Simulation summary

We ran r2SCAN with hybrid band edges on amorphous Si0.8Sc0.2O1.63N0.18 on 4H-SiC (remark: a learned potential made the glass; this method failed a lab check: barrier for electrons) and found that its E_c(Si0.8Sc0.2O1.63N0.18) - E_c(4H-SiC) is 2.49 eV.